cubic SrSe(100) deposited on antifluorite Na<sub>2</sub>Te(111) by r²SCAN+rVV10 => work of separation 0.46 J m⁻², shortest interatomic distance across the interface 2.82 angstrom, interfacial dipole 0.29 eV
Pb(111) on a tungsten carbide-structured MoC(10−10) substrate by r²SCAN+rVV10 => work of separation 1.67 J m⁻², work of adhesion (limited to the metal's work of cohesion) 0.93 J m⁻², equilibrium wetting angle θ<sub>eq</sub> 0 °, metal–substrate distance 2.27 angstrom